MoSiC$_{2}$ [#156]
functional: r²SCAN
mean Fermi velocity: 3.632 10⁵ m/s

TiMoN$_{2}$ [#164], cell parameters taken from ZrMoN$_{2}$
functional: PBE+SOC
mean Fermi velocity: 3.095 10⁵ m/s

HfWN$_{2}$ [#156]
functional: GGA-PBEsol
remark: doubtful
mean Fermi velocity: 2.290 10⁵ m/s

hcp Sr
functional: GGA-PBEsol
remark: doubtful
mean Fermi velocity: 2.342 10⁵ m/s

TaVP$_{2}$ [#44]
functional: SCAN
mean Fermi velocity: 2.654 10⁵ m/s

MoGeSi [I4mm]
functional: RPBE
mean Fermi velocity: 4.123 10⁵ m/s

Ru$_{2}$GeSi [#123], +1% (110) biaxial strain
functional: r²SCAN
remark: doubtful
mean Fermi velocity: 8.005 10⁵ m/s

AuAgIn [#160]
functional: GGA-PBEsol
remark: doubtful
mean Fermi velocity: 9.823 10⁵ m/s